Computed values

Q: What does r2SCAN on HSE06 geometries give for Al on Hf's site next to S on O's site in monoclinic HfO2 [P21/c] (charge 0, spin 1/2, on the O site with 3 Hf at a mean 2.08 Å, about C1 symmetry, nucleus: O with 3 Hf at 2.09 to 2.12 Å, 3.04 Å from the atom with the most spin) (remark: this charge is never the stable one)?
A: The quadrupole coupling eQVzz/h of ¹⁷O is 1.53 MHz and the net spin on the atom (in its Voronoi cell) is 0.023 electrons.